Simulation summary

r2SCAN meta-GGA predicts that Zr2Pd9Sb (P4/mmm, No. 123) has an Im ε_inter at ħω = 0.5 eV of 25, an Im ε_inter at ħω = 0.75 eV of 37, an Im ε_inter at ħω = 1 eV of 29, an Im ε_inter at ħω = 1.25 eV of 32, an Im ε_inter at ħω = 1.5 eV of 34 and an Im ε_inter at ħω = 2 eV of 31.
r2SCAN+U shifted to the HSE06 gap gives RbFe3P3O8F6 (C2/c, No. 15) a long-wavelength refractive index of 1.56, a high-frequency relative permittivity of 2.42, a n at 589 nm of 1.57, a long-wavelength birefringence of 0.016, a Δn(589 nm) of 0.017 and an Abbe number (νd) of 61.
r2SCAN meta-GGA predicts that Sc2MnGa3 (Fmmm, No. 69) has a mean Bader atomic volume of scandium of 11.9 Å^3, a mean Bader atomic volume of manganese of 17.7 Å^3 and a mean Bader atomic volume of gallium of 21.3 Å^3.
r2SCAN+rVV10 predicts that ordered Ba0.5Sr1.5Cu (C2/m, No. 12) has a 44 component of the elastic stiffness tensor in Voigt notation of 11.2 GPa, a 55 component of the elastic stiffness tensor in Voigt notation of 8.5 GPa, a 66 component of the elastic stiffness tensor in Voigt notation of 10.2 GPa, a 15 component of the elastic stiffness tensor in Voigt notation of 4.3 GPa, a 25 component of the elastic stiffness tensor in Voigt notation of -0.6 GPa and a 35 component of the elastic stiffness tensor in Voigt notation of 2.0 GPa.
r2SCAN meta-GGA predicts that LiCu2BP2O8(OH)2 (C2/c, No. 15) has a shear modulus μ of 48.0 GPa, a Young's modulus (Y) of 116 GPa, a Poisson's ratio ν of 0.21, a mass per unit volume of 3.52 g/cm^3, a bulk modulus of elasticity of 62.4 GPa and a universal anisotropic index of 0.59. Experiment gives LiCu2BP2O8(OH)2 (monoclinic) a density of 3.528 g/cm³ (single crystal, X-ray density).
r2SCAN + SOC gives Fr2KGdCl6 (Fm-3m, No. 225) a mL(Gd) with spins along the a direction of 0.013 μB.
r2SCAN meta-GGA gives the 189Os Mössbauer spectrum of KPb2OsO6 (P21/c) an Os isomer shift relative to a ¹⁸⁹Ir source of -1.55 mm/s.
r2SCAN meta-GGA gives MgPd2Al2 (P-3m1, No. 164) a DOS(EF) of 0.35 per eV per atom.